Computed values

Task: estimate the r²SCAN result for Sb at the Σ9 (114)[1-10] symmetric tilt grain boundary in bcc Mo (substituting for Mo 2.1 Å from the boundary plane, one solute atom per 0.84 nm²) (remark: this method missed its lab check).
Answer: energy of the segregated solute minus that of the solute on a substitutional site in bulk Mo -0.67 eV

Q: What does r²SCAN give for Ag at the Mo(110)/TiN(111) coincidence interface with N-terminated TiN (one impurity atom per 0.98 nm², near-coincidence match of 14:13 surface cells, in-plane rotation 0.8°, misfit accommodated by straining TiN 0.2% and -2.7%) (remark: not checked against measurements; an idealized interface, with no sites tried inside the TiN)?
A: The ΔE_seg for the most stable segregation site, bulk Mo substitutional reference (negative = attractive) is -0.54 eV.

Q: What does r²SCAN+rVV10 give for Mn at the coincidence interface of Mo(110) with two sheets of graphene (solute on the most compressed Mo site, 1.12 nm² per solute atom, 16:22 surface-cell match, 6.2° rotation, graphene strain -0.1% and -2.6%) (remark: not checked against measurements; an idealized interface, with no sites tried inside the graphene)?
A: The energy of the segregated solute minus that of the solute on a substitutional site in bulk Mo is -0.56 eV.